Calculated properties

| Crystal | Symmetry | Case | Functional | Result |
|---|---|---|---|---|
| vacancy-ordered double perovskite Cs2HfBr6 | Fm-3m | (111) surface, 12.4 Å film | HSE06 | average nearest-neighbor distance 2.888 Å; z_max − z_min of the slab's atomic positions 9.463 Å; minimum distance between any two atoms 2.604 Å |
| GaZnAg3Mg | P2_1/m | (100)-oriented surface, slab thickness = 7.4 Å | r2SCAN | average nearest-neighbor distance 2.769 Å; z_max − z_min of the slab's atomic positions 5.987 Å; minimum distance between any two atoms 2.723 Å |
| HgAg2GeSe4 | I-42m | (100)-oriented surface, slab thickness = 14.7 Å | r2SCAN | average nearest-neighbor distance 2.455 Å; z_max − z_min of the slab's atomic positions 14.94 Å; minimum distance between any two atoms 2.307 Å |
| CaRbCsCl4 | I4mm | (100)-oriented surface, slab thickness = 5.3 Å | r2SCAN | average nearest-neighbor distance 2.870 Å; z_max − z_min of the slab's atomic positions 3.290 Å; minimum distance between any two atoms 2.654 Å |
| Pd8Te | - | (110) film, thickness ≈ 12 Å, Ni substituted for the outermost Pd | PBEsol | average nearest-neighbor distance 2.538 Å; distance between the outermost atomic planes 9.062 Å; nearest-neighbour distance from a substitution site to the rest of the slab 2.409 Å |
| AgPd2V | P4/mmm | (110)-oriented surface, slab thickness = 7.8 Å | r2SCAN | average nearest-neighbor distance 2.572 Å; z_max − z_min of the slab's atomic positions 6.275 Å; minimum distance between any two atoms 2.438 Å |
| CoRhTa4 | P4/mcc | (101)-oriented surface, slab thickness = 3.9 Å | r2SCAN | average nearest-neighbor distance 2.411 Å; z_max − z_min of the slab's atomic positions 2.544 Å; minimum distance between any two atoms 2.254 Å |
| BiMgBaF | P4/nmm | (100)-oriented surface, slab thickness = 13.9 Å | HSE06 | average nearest-neighbor distance 2.735 Å; z_max − z_min of the slab's atomic positions 11.91 Å; minimum distance between any two atoms 2.494 Å |